DFT results

DFT (LDA) predicts that a two-dimensional (2D) nanosheet of ScGeBiTe4 (R3m, #160) (1 layer thick) has a cleavage energy of 0.38 J/m2.